DFT results

[GGA-PBEsol] InAl3P4 (I-42m, No. 121), neutral indium-on-aluminum antisite defect (In_Al) (site 1 of 2), 32-atom host supercell: mean outward NN displacement Δr around the defect = 0.133 angstrom, largest displacement magnitude among host-lattice atoms = 0.135 angstrom